First-principles data

NH2/NH-terminated amorphous Si3N4 (4.3 NH2/nm², 4.3 NH/nm²), reaction Ru(tmm)(CO)3 → Ru(tmm)(CO)2* + CO (Ru(tmm)(CO)3 = tricarbonyl(trimethylenemethane)ruthenium) at a full inhibitor layer of butylamine (bound by BuNH2 → C4H11N*; 1.7 per nm²), supercell area 1.16 nm², p_gas = 10 Pa by transition-state theory on r²SCAN+rVV10 (remark: not checked against measurements; an unconfirmed saddle; its edge-sharing tetrahedra may be unusually reactive; one patch of a glass that a learned potential made; the reference layer relaxed to a lower form; the slab has a lower form; with estimated vibrations) → log10 of the prefactor of the reaction from the adsorbed state in s⁻¹ (250 °C) 13.5, log10 of the rate constant of the reaction from the adsorbed state in s⁻¹ (250 °C) -4.4
clean (0001) facet of Ru, reaction Ru(tmm)(CO)3 → Ru(tmm)(CO)2* + CO* (Ru(tmm)(CO)3 = tricarbonyl(trimethylenemethane)ruthenium) at a full inhibitor layer of butylamine (bound by BuNH2 → C4H10N* + ½ H2; 2.5 per nm²), supercell area 1.57 nm², p_gas = 10 Pa by transition-state theory on r²SCAN+rVV10 (remark: not checked against measurements; from a constrained structure, not a true saddle; the inhibitors move aside, over an unknown barrier; the rate leaves out the wait in a deeper state, so may be far too fast; the top may be a constrained point on the way into the layer; with estimated vibrations) → log10 of the prefactor of the reaction from the adsorbed state in s⁻¹ (250 °C) 12.8, log10 of the rate constant of the reaction from the adsorbed state in s⁻¹ (250 °C) 4.8
methylated amorphous SiO2 (a model of SiOCH), with 2.8 Si-CH3 and 1.4 OH per nm², carrying the product of O-H* + Ru(cymene)(chd) → O-Ru(cymene)(chd·H)*, reaction Ru(cymene)(chd·H)* + H2 → Ru(chd·H)(H2)* + cymene (with further changes of bonds), supercell area 1.45 nm², p_gas = 10 Pa by transition-state theory on r²SCAN+rVV10 (remark: not checked against measurements; a lower path may exist; one patch of a glass that a learned potential made; the slab may have a lower form; with estimated vibrations) → log10 of the prefactor of the reaction from the adsorbed state in s⁻¹ (250 °C) 11.6, log10 of the rate constant of the reaction from the adsorbed state in s⁻¹ (250 °C) -2.4
bare W(110), reaction HfCl4 → HfCl3* + Cl* at a full inhibitor layer of butyl(dimethylamino)dimethylsilane (bound by SiMe2(nBu)(NMe2) → SiC8H20N* + ½ H2; 2.0 per nm²), less one molecule per cell,, 1.48 nm² cell, gas at 10 Pa by transition-state theory on r²SCAN+rVV10 (remark: not checked against measurements; from a constrained structure, not a true saddle; the rate leaves out the wait in a deeper state, so may be far too fast; the top may be a constrained point on the way into the layer; with estimated vibrations) → log10 of the prefactor of the reaction from the adsorbed state in s⁻¹ (250 °C) 12.1, log10 of the rate constant of the reaction from the adsorbed state in s⁻¹ (250 °C) 11.3